First-principles data

Al1 B8 Nb2 Ta1 (P6/mmm) by r²SCAN -> density of states at the Fermi energy including spin-orbit interaction 0.25 per eV per atom, cohesive energy with SOC 6.67 eV per atom
As2 Ba1 Be2 O8 (P-3m1) by r²SCAN -> electron effective mass 0.54 mₑ
Cu1 Pt9 Ta2 (P4/mmm) by r²SCAN -> Ta 5d PDOS per atom integrated over occupied states 3.8, mean energy of the filled tantalum 5d states measured from the Fermi level -4.23 eV, Pt 5d PDOS per atom integrated over occupied states 8.9, mean energy of the filled platinum 5d states measured from the Fermi level -3.89 eV, Cu 3d PDOS per atom integrated over occupied states 9.8, mean energy of the filled copper 3d states measured from the Fermi level -1.89 eV
Cr6 O24 P7 (P2_1/m) by r2SCAN+U -> ΔE_hull 54 meV per atom, ρ_calc 3.44 g/cc